Within r2SCAN+rVV10, Ca2MnAs2 (calcium manganese arsenide) (Ibam) is found to have a volume of 23.7 Å³ per atom.

Within Boltzmann equation in the hybrid HSE06, Cu(IO3)2 (P21) is found to have a share of the lattice thermal conductivity that is tunnelling between modes at 300 K by the Boltzmann equation in HSE06 of 24.69 % and a mean width of the phonons, as a share of their frequency, at 300 K by the Boltzmann equation in HSE06 of 3.78 %.

stannite-type CuZn2GaSe4 was studied in r²SCAN, where its lattice thermal conductivity in its best direction at 300 K by the Boltzmann equation in r2SCAN equals 9.93 W/(m K) and its rise in the lattice thermal conductivity in r2SCAN at 300 K with one isotope of each element equals 1.7 %.

Mo2NiB2 (Immm) was studied in G0W0@r2SCAN, where its lifetime of electrons at 2 eV by G0W0 equals 6.9 fs, its inelastic mean free path of electrons at 2 eV by G0W0 equals 2.6 nm, its inelastic mean free path of electrons at 5 eV by G0W0 equals 0.8 nm, its lifetime of holes at 2 eV by G0W0 equals 7.4 fs and its inelastic mean free path of holes at 2 eV by G0W0 equals 1.9 nm.